Ta4MoC5 (space group R-3m) / revPBE (remark: doubtful: it includes the strain energy of another functional's geometry) / E_f: -0.49 eV/atom
Ti2HfCN2 (space group Immm, orthorhombic) / PET-OMat-S (machine-learned potential) / E_f: -1.51 eV/atom
Ni3Pt (space group Fm-3m, cubic) / revPBE / E_f: 0.03 eV/atom
IrRhCo2 (space group R-3m, rhombohedral) / DFT-PBEsol / E_f: 0.07 eV/atom
ZnSnO2 (space group P4/nmm) / r2SCAN+rVV10 (remark: doubtful: it includes the strain energy of another functional's geometry) / E_f: -1.35 eV/atom
Sc4InN5 (space group C2/m, monoclinic) / DFT-PBEsol (remark: doubtful: it includes the strain energy of another functional's geometry) / E_f: -1.61 eV/atom
Hf2Ti3N5 (space group I4/mmm) / DFT-PBE / E_f: -1.72 eV/atom
Cu2GaAlSe4 (space group I-4) / DFT-r2SCAN (remark: doubtful: it includes the strain energy of another functional's geometry) / E_f: -0.66 eV/atom
Sb3GaPAs3 (space group Pmm2, orthorhombic) / DFT-r2SCAN (remark: doubtful: it includes the strain energy of another functional's geometry) / E_f: 0.02 eV/atom
HfZr3S8 (space group Amm2, orthorhombic) / DFT-r2SCAN / E_f: -1.57 eV/atom
Dy4CrCd (space group F-43m, cubic) / DFT-PBE / E_f: 0.04 eV/atom
Mn3Ru3In2C2 (space group P-4m2) / MACE-MPA-0 (machine-learned potential) / E_f: 0.01 eV/atom